Calculated properties

Task: estimate the r²SCAN molecular dynamics result for one impact of a neutral 50 eV Xe atom on clean Si(100) surface with the p(2×2) buckled-dimer reconstruction (impact along the surface normal, target point offset 0.1 Å from the highest Si, initial lateral distances 0.10 Å to top Si and 1.82 Å to subsurface Si (1.4 Å deep), substrate temperature 0 K, depths referenced to the highest host atom, positive inward) (remark: one trajectory, not a mean).
Answer: projectile kinetic energy at 42.3 fs 22.74 eV, projectile kinetic energy at 54 fs 18.00 eV, projectile kinetic energy at 111.3 fs 6.66 eV, projectile kinetic energy at 228.4 fs 2.15 eV, projectile kinetic energy at 354.4 fs 1.06 eV and projectile kinetic energy at 522.4 fs 0.27 eV

Task: estimate the r²SCAN molecular dynamics result for one impact of a neutral 50 eV Ar atom on fluorinated monoclinic HfO2(-111), with 18.3 F per nm², after adding 6.1 HF per nm² (normal impact, in-plane distance from the aim point 1.12 Å for H (depth 2.2 Å) and 0.58 Å for O (depth 2.9 Å), sample at 0 K, depths referenced to the topmost host atom, negative outward) (remark: the total energy wasn't well conserved; one trajectory, not a mean).
Answer: projectile kinetic energy at 269.9 fs 5.50 eV